As2Se3 in R-3m, temperature: 600 | scattering in proportion to the density of states in r2SCAN with spin-orbit coupling | undoped Seebeck coefficient at 600 K (scattering rate proportional to the DOS): -138 μV/K
InGeTe in P-3m1, No. 164, temperature: 600 | scattering in proportion to the density of states in r2SCAN with spin-orbit coupling | undoped Seebeck coefficient at 600 K (scattering rate proportional to the DOS): -123 μV/K
TiSe3 in Cmcm, No. 63, temperature: 600 | scattering in proportion to the density of states in r2SCAN with spin-orbit coupling | undoped Seebeck coefficient at 600 K (scattering rate proportional to the DOS): 15 μV/K
Sn2MgCaSr2 in P-4m2, No. 115, temperature: 600 | scattering in proportion to the density of states in r2SCAN with spin-orbit coupling | undoped Seebeck coefficient at 600 K (scattering rate proportional to the DOS): 126 μV/K
ZnCu2SiTe4 in I-4, No. 82, temperature: 600 | scattering in proportion to the density of states in r2SCAN with spin-orbit coupling | undoped Seebeck coefficient at 600 K (scattering rate proportional to the DOS): -198 μV/K
CaNd3ON3 in P4/mmm, temperature: 600 | scattering in proportion to the density of states in r2SCAN with spin-orbit coupling | undoped Seebeck coefficient at 600 K (scattering rate proportional to the DOS): -211 μV/K
marcasite-type FeP2, temperature: 600 | scattering in proportion to the density of states in r2SCAN with spin-orbit coupling | undoped Seebeck coefficient at 600 K (scattering rate proportional to the DOS): -532 μV/K
Bi2SrLi4 in P63/mmc, No. 194, temperature: 600, bands: hse06 | Boltzmann transport with scattering in proportion to the density of states (r2SCAN's bands fitted to HSE06's, with spin-orbit coupling) | undoped Seebeck coefficient at 600 K (scattering rate proportional to the DOS): 262 μV/K
Sn2BaAs2 in R-3m, No. 166, temperature: 600 | scattering in proportion to the density of states in r2SCAN with spin-orbit coupling | undoped Seebeck coefficient at 600 K (scattering rate proportional to the DOS): 9 μV/K
Y2GeI2 in R-3m, No. 166, temperature: 600 | scattering in proportion to the density of states in r2SCAN with spin-orbit coupling | undoped Seebeck coefficient at 600 K (scattering rate proportional to the DOS): -47 μV/K
ScTlTe2 in R-3m, No. 166, temperature: 600, bands: hse06 | Boltzmann transport with scattering in proportion to the density of states (r2SCAN's bands fitted to HSE06's, with spin-orbit coupling) | undoped Seebeck coefficient at 600 K (scattering rate proportional to the DOS): 266 μV/K
Ti2CO2 in R-3m, No. 166, temperature: 600 | scattering in proportion to the density of states in r2SCAN with spin-orbit coupling | undoped Seebeck coefficient at 600 K (scattering rate proportional to the DOS): 422 μV/K